[DFT (r2SCAN)] trigonal GaScTeO6 (No. 163): formation energy = -2.16 eV/atom
[r²SCAN+U] Sr5FeTi4O15 (C2/m) (remark: has imaginary modes): most imaginary phonon frequency = -198 cm-1, highest phonon frequency = 844 cm-1, highest longitudinal phonon frequency at gamma = 824 cm-1